Calculations on the reaction Mo(PhEt)2 → Mo(PhEt)* + PhEt (Mo(PhEt)2 = bis(ethylbenzene)molybdenum) on alpha-cristobalite SiO2(101) with 4.9 surface Si-H sites/nm² (1.63 nm² surface unit cell, gas-phase pressure of 10 Pa) with transition-state theory on ωB97M-V//r²SCAN+rVV10 (remark: r2SCAN+rVV10 missed its lab check on sticking probabilities; a lower path may exist; from a constrained structure, not a true saddle; with estimated vibrations) yield a log10 of the net turnover frequency in s⁻¹ at 150 °C, neglecting competing reactions of -21.4, a log10 of the net turnover frequency in s⁻¹ at 250 °C, neglecting competing reactions of -17.4, a log10 of the net turnover frequency in s⁻¹ at 350 °C, neglecting competing reactions of -14.6 and a log10 of the net turnover frequency in s⁻¹ at 450 °C, neglecting competing reactions of -12.6. With rev-vdW-DF2//r²SCAN+rVV10, we obtain for the reaction [C4H9S]* + WOCl4 → Cl* + [C4H9S]WOCl3 at a full inhibitor layer of butanethiol (bound by BuSH → C4H9S* + ½ H2; 5.6 per nm²) on bare TiN(100) (1.78 nm² cell) (remark: not checked against measurements; from a constrained structure, not a true saddle; the reference layer relaxed to a lower form; the top may be a constrained point on the way into the layer) a ΔE_TS (vs. separated reactants) of 1.43 eV. Calculations on MoO2Cl2 adsorbed on a full inhibitor layer of butanal (bound by butanal → C4H7O* + ½ H2; 3.8 per nm²) on clean ruthenium (0001) surface (surface cell area 1.57 nm²) with optB88-vdW//r²SCAN+rVV10 (remark: not checked against measurements) yield a molecular ΔE_ads (negative for binding) of -1.49 eV. With transition-state theory on rev-vdW-DF2//r²SCAN+rVV10, we obtain for the reaction MoH(MeCp)(CO)(NO)* + H2 → MoH2(CO)(NO)* + MeCpH on Si(100)-(2×1), with one H on each dimer atom, carrying the product of Mo(MeCp)(CO)2(NO) → Mo(MeCp)(CO)(NO)* + CO (1.18 nm² surface unit cell, gas-phase pressure of 10 Pa) (remark: not checked against measurements; a lower path may exist; other bonds change too) a decadic logarithm of the reverse reaction rate constant, k in s⁻¹, at 250 °C of 12.8. Calculations on tricarbonyl(trimethylenemethane)ruthenium adsorbed on β-Si3N4(0001) slab with coverages of 6.0 nm⁻² for Si-H and 6.0 nm⁻² for NH (1.50 nm² surface unit cell, gas-phase pressure of 10 Pa) with transition-state theory on r²SCAN+rVV10 (remark: not checked against measurements) yield a log10 of the equilibrium site occupancy (fraction of sites) by the intact molecule at 250 °C, neglecting reactions of -8.7. Calculations on the reaction WF6 → WF5* + F* at a full inhibitor layer of butanethiol (bound by BuSH → C4H9S* + ½ H2; 6.1 per nm²), less one molecule per cell, on bare W(110) (1.48 nm² cell) with r²SCAN+rVV10 (remark: not checked against measurements; a lower path may exist; the inhibitors move aside, over an unknown barrier; the reference layer relaxed to a lower form; the top may be a constrained point on the way into the layer) yield a ΔE_TS (vs. separated reactants) of -0.99 eV and a transition-state destabilization by the inhibitor (positive if raised), inhibited minus uninhibited surface at their respective best sites of 1.11 eV. Calculations on the reaction [C6H6N]* + Hf(NMe2)4 → NMe2* + [C6H6N]Hf(NMe2)3 (Hf(NMe2)4 = tetrakis(dimethylamido)hafnium) at a full inhibitor layer of aniline (bound by aniline + OH* → C6H6N* + H2O; 4.6 per nm²) on hydroxylated monoclinic HfO2(-111), with 2.3 terminal OH and 2.3 bridging OH per nm² (1.31 nm² cell, gas at 10 Pa) with transition-state theory on r²SCAN+rVV10 (remark: not checked against measurements; from a constrained structure, not a true saddle; with estimated vibrations) yield an Arrhenius activation energy of the reaction from the adsorbed state at 250 °C of 7.60 eV, a lg(A/s⁻¹) for the forward reaction of the adsorbed reactant, T = 250 °C of 6.5, a log10(k/s⁻¹) from the adsorbed state at 250 °C of -66.7 and a log10 of the reactive sticking probability at 250 °C of -80.6. Calculations on the reaction MoO2Cl2 → MoO2Cl* + Cl* at a full inhibitor layer of butylphosphonic acid (bound by BuPO3H2 → PC4H10O3* + H*; 3.8 per nm²), less one molecule per cell, on clean TiSi2(001) with the C54 structure (surface cell area 1.57 nm²) with r²SCAN+rVV10 (remark: not checked against measurements; the slab has a lower form) yield a ΔE_r for forming the adsorbed products from the non-interacting reactants of -3.58 eV. Calculations on (1-ethyl-1,4-cyclohexadiene)(ethylbenzene)ruthenium adsorbed on a full inhibitor layer of aniline (bound by aniline → C6H6N* + ½ H2; 5.4 per nm²), less one molecule per cell, on clean copper (111) surface (1.48 nm² surface unit cell, gas-phase pressure of 10 Pa) with transition-state theory on r²SCAN+rVV10 (remark: not checked against measurements; with estimated vibrations) yield a log10 of the equilibrium site occupancy (fraction of sites) by the intact molecule at 250 °C, neglecting reactions of -9.3. Calculations on the reaction [C6H5N]H* + InCp → [C6H5N]In* + CpH (InCp = (cyclopentadienyl)indium) at a full inhibitor layer of aniline (bound by aniline + OH* → C6H6N* + H2O; 4.5 per nm²), less one molecule per cell, on amorphous Al2O3 surface bearing 7.2 OH groups per nm² (1.11 nm² surface unit cell, gas-phase pressure of 10 Pa) with transition-state theory on optB88-vdW//r²SCAN+rVV10 (remark: not checked against measurements; one patch of a glass that a learned potential made; the slab has a lower form; with estimated vibrations) yield a log10(k/s⁻¹) from the adsorbed state at 250 °C of 0.8. With optB88-vdW//r²SCAN+rVV10, we obtain for the reaction C5H7O2* + H2O → Hacac + OH* at a full inhibitor layer of acetylacetone (enol) (bound by Hacac + OH* → C5H7O2* + H2O; 2.5 per nm²) on disordered RuO2 adlayer on Ru(0001) with surface OH coverage of 3.8 per nm² (model of native RuOx on Ru) (surface cell area 1.57 nm²) (remark: r2SCAN+rVV10 missed its lab check on layers' densities and losses; its electronic state is in doubt; one patch of a glass that a learned potential made) an overall energy change of reaction from isolated reactants to isolated products of 0.76 eV and an energy of the separated products relative to the separated reactants, with surface annealing of 0.60 eV. With transition-state theory on r²SCAN+rVV10, we obtain for the reaction MoO2Cl2 → MoO2Cl* + Cl* at a full inhibitor layer of aniline (bound by aniline + OH* → C6H6N* + H2O; 4.9 per nm²) on wurtzite ZnO(0001) surface hydroxylated with 5.6 OH/nm² at bridging sites (1.44 nm² surface unit cell, gas-phase pressure of 10 Pa) (remark: not checked against measurements; from a constrained structure, not a true saddle; the polar slab has an unscreened field; with estimated vibrations) a lg(A/s⁻¹) for the forward reaction of the adsorbed reactant, T = 400 °C of 11.1. With r²SCAN+rVV10, we obtain for the reaction MoCl5 → MoCl4* + Cl* at a full inhibitor layer of butylphosphonic acid (bound by BuPO3H2 → PC4H10O3* + ½ H2; 5.2 per nm²), less one molecule per cell, on distorted cubic TaN(100), bare (surface cell area 1.54 nm²) (remark: not checked against measurements; the ideal slab's distortion is peculiar to this cell; the reference layer relaxed to a lower form; the top may be a constrained point on the way into the layer) a ΔE_TS (vs. separated reactants) of -1.83 eV and a transition-state destabilization by the inhibitor (positive if raised), inhibited minus uninhibited surface at their respective best sites of 5.56 eV.